First-principles data

Formula & System & Functional & Remark & Si 2p3/2 binding energy (referenced to the vacuum level of the adsorbate-free surface, calibrated to one measured line) [eV] & Si 2p3/2 chemical shift referenced to the substrate's own Si 2p3/2 line [eV] \\
\hline
bare (10$\bar{1}$0) face of beta-Si$_{3}$N$_{4}$ & surface Si atom (bonded to 4 N; 0.6 Å below the adsorbate-free surface's top heavy atom; one of 3 alike) beside intact adsorbed HNMe2, coverage 0.76 per nm² & PBEsol ΔSCF on r2SCAN+rVV10 geometries & its lab check passed, but had no case like this; a bond of the surface opens & 108.10 & 0.83 \\